Computed values

dissociation of adsorbed HCHO into HCO* and H* on Ru(0001) bearing 1.3 hexafluoroacetylacetonate per nm², 1.59 nm² cell, hfac: hexafluoroacetylacetonate by rev-vdW-DF2 (remark: this method missed its lab check on clean surfaces' barriers) -> reaction barrier measured from the adsorbed reactant 0.12 eV, activation barrier for the back reaction starting from separately adsorbed products 0.49 eV
the reaction CO2* → CO* + O* on Ir(211) precovered with 7.3 CO per nm², 1.09 nm² cell by rev-vdW-DF2 (remark: this method missed its lab check on clean surfaces' barriers; the layer rearranges into a lower form than its reference; the layer has a lower arrangement that the search missed; the barrier may be too high, as the path starts above the reactants' lowest state; counts from the reactant's rearranged layer) -> reaction barrier measured from the adsorbed reactant 0.90 eV
the reaction Mo((CH3)3CN)2(N(CH3)2)2* → Mo((CH3)3CN)2(N(CH3)2)* + N(CH3)2* on Mo(110) precovered with 5.7 CH3 per nm², 1.75 nm² cell by r²SCAN+rVV10//rev-vdW-DF2 (remark: the same calculation in rev-vdW-DF2 missed its lab check on clean surfaces' barriers; the saddle has no imaginary mode on a rigid slab; getting through the layer probably has a higher barrier) -> reaction barrier measured from the adsorbed reactant 0.21 eV, transition-state energy referenced to the vapour-phase reactant -0.78 eV